Computed values

IrPdGe2 (space group P21) by DFT-PBEsol -> average nearest-neighbor distance at the 13-coordinate Ir site 2.819 Å